First-principles data

BaSnTeO6 [P-31c] by r²SCAN => Vzz(Ba) -10.6 ×10²¹ V/m², electric field gradient asymmetry η at the barium nucleus 0.00, Ba quadrupolar coupling constant CQ (absolute value) 60.6 MHz, frequency of the uppermost Ba NQR line 30.3 MHz, Vzz(Sn) 5.17 ×10²¹ V/m², electric field gradient asymmetry η at the tin nucleus 0.00
orthorhombic AgSCl₅ [Imma] by r²SCAN+rVV10 => 4d orbital population per Ag atom (occupied states) 9.8, VBM-referenced center of mass of the occupied Ag 4d partial DOS -2.21 eV, 3p orbital population per S atom (occupied states) 3.2, 3p orbital population per Cl atom (occupied states) 5.2, VBM-referenced center of mass of the occupied Cl 3p partial DOS -3.04 eV
trigonal Rh₃Cu₂Sb [P3̄m1] by r²SCAN => N(EF) with SOC 0.67 per eV per atom
tetragonal YMn₂Ga₅ [I4/mmm] by r²SCAN => G 60.0 GPa, E-modulus 145 GPa, Poisson's ratio (μ) 0.21, crystallographic density Dx 6.81 g/cm3, bulk modulus (K) 82.6 GPa, A^U 0.08
Y5Si4 [P21/c] by r²SCAN => volume dependence of the magnetic moment, ∂ln m/∂ln V 1.11, bulk modulus (K) 73.4 GPa
tetragonal Ag₂BiSbTe₄ [I4̄m2] by HSE => calculated band gap 0.00 eV
orthorhombic BaMg₃Pd₂ [Cmcm] by r²SCAN => volume-specific absorption cross-section σ_abs/V of a small sphere in H₂O (400–700 nm) 31 μm²/μm³, volume-specific absorption cross-section σ_abs/V of a small sphere in H₂O (700–1350 nm) 5.0 μm²/μm³
hexagonal La₂RhPdP₂ [P6̄m2] by r²SCAN => nearest-neighbour Pd–P distance 2.42 Å, nearest-neighbour Rh–P distance 2.42 Å, nearest-neighbour La–Rh distance 3.14 Å